DFT results

Within rev-vdW-DF2, Sc in place of one Rh atom in the top plane of the Rh(110) surface is found to have a h_Sc above the clean-surface top atomic plane of 0.24 angstrom, an off-center displacement of Sc of 0.24 angstrom, a nearest-neighbor Sc–Rh distance of 2.71 angstrom, a Bader charge on Sc of 1.43 e and a greatest distance moved by a host atom of 0.03 angstrom.
a single Sc impurity on a subsurface Co site 4.0 Å deep in ferromagnetic Co(0001) was studied in rev-vdW-DF2, where its h_Sc above the clean-surface top atomic plane equals -3.92 angstrom, its off-center displacement of Sc equals 0.05 angstrom, its nearest-neighbor Sc–Co distance equals 2.54 angstrom, its Bader charge on Sc equals 1.26 e, its slab magnetic moment change equals -3.6 Bohr magnetons and its greatest distance moved by a host atom equals 0.16 angstrom.